{"formula": "Ta4CuSi", "sg": "I422", "xc": "r2SCAN", "unscreened intraband plasma energy [eV]": 3.45, "minimum unscreened ħω_p over polarizations [eV]": 2.78, "lowest-energy plasmon [eV]": 20.62, "opaque-surface solar absorptance α_sol [%]": 44, "T_lum (film thickness 10 nm) [%]": 22, "width of the energy range where the principal components of Re ε differ in sign [eV]": 0.00}
{"formula": "MgFePd2", "sg": "P4/mmm", "xc": "r2SCAN", "unscreened intraband plasma energy [eV]": 4.30, "minimum unscreened ħω_p over polarizations [eV]": 4.15, "−ε′/ε″ (633 nm)": 0.50, "opaque-surface solar absorptance α_sol [%]": 35, "T_lum (film thickness 10 nm) [%]": 26, "width of the energy range where the principal components of Re ε differ in sign [eV]": 0.00}
{"formula": "BaPd6Si4", "sg": "P-6m2", "xc": "r2SCAN", "unscreened intraband plasma energy [eV]": 3.87, "minimum unscreened ħω_p over polarizations [eV]": 3.02, "lowest-energy plasmon [eV]": 15.89, "−ε′/ε″ (633 nm)": 0.26, "opaque-surface solar absorptance α_sol [%]": 40, "T_lum (film thickness 10 nm) [%]": 38}
{"formula": "Ni3Al2Si", "sg": "Cmmm", "xc": "r2SCAN", "unscreened intraband plasma energy [eV]": 5.65, "minimum unscreened ħω_p over polarizations [eV]": 4.28, "lowest-energy plasmon [eV]": 19.10, "opaque-surface solar absorptance α_sol [%]": 44, "T_lum (film thickness 10 nm) [%]": 28, "width of the energy range where the principal components of Re ε differ in sign [eV]": 0.00}
{"formula": "YSc4Sb5", "sg": "Immm", "xc": "r²SCAN+rVV10", "unscreened intraband plasma energy [eV]": 2.60, "lowest-energy plasmon [eV]": 15.46, "opaque-surface solar absorptance α_sol [%]": 56, "T_lum (film thickness 10 nm) [%]": 30, "width of the energy range where the principal components of Re ε differ in sign [eV]": 0.00, "mean imaginary dielectric constant ε₂ due to interband transitions at wavelengths of 800 to 2500 nm": 11}
{"formula": "Pd2CuAu3", "sg": "Cmmm", "xc": "r2SCAN", "unscreened intraband plasma energy [eV]": 6.23, "minimum unscreened ħω_p over polarizations [eV]": 5.67, "−ε′/ε″ (633 nm)": 0.55, "opaque-surface solar absorptance α_sol [%]": 33, "T_lum (film thickness 10 nm) [%]": 31, "width of the energy range where the principal components of Re ε differ in sign [eV]": 0.00}
{"formula": "Nb2CoSi2", "sg": "Immm", "xc": "r2SCAN", "unscreened intraband plasma energy [eV]": 3.54, "minimum unscreened ħω_p over polarizations [eV]": 2.96, "lowest-energy plasmon [eV]": 21.06, "opaque-surface solar absorptance α_sol [%]": 46, "T_lum (film thickness 10 nm) [%]": 22, "width of the energy range where the principal components of Re ε differ in sign [eV]": 0.00}
{"formula": "La3Ag4Zn2", "sg": "C2/m", "xc": "r2SCAN", "unscreened intraband plasma energy [eV]": 3.89, "minimum unscreened ħω_p over polarizations [eV]": 3.19, "lowest-energy plasmon [eV]": 10.97, "−ε′/ε″ (633 nm)": 1.2, "opaque-surface solar absorptance α_sol [%]": 31, "T_lum (film thickness 10 nm) [%]": 41}